We ran r2SCAN meta-GGA on Ca3Ir2Zn3 (#63) and found that its density of states at the Fermi level with spin-orbit coupling is 0.34 per eV per atom and its E_coh (SOC) is 3.34 eV per atom.

When CaAu3Ga3 (#11) is calculated with r2SCAN meta-GGA, the real dielectric function ε1(633 nm) is -16 and the imaginary part of the relative permittivity at 633 nm is 17.